Calculated properties

silicon adatom on silicon-precovered molybdenum (110) (11.4 × 10¹⁴ preadsorbed atoms/cm²), 1.75 nm² cell | rev-vdW-DF2 | shortest bond from adsorbate Si to surface Si: 2.43 Å | shortest bond from adsorbate Si to surface Mo: 2.67 Å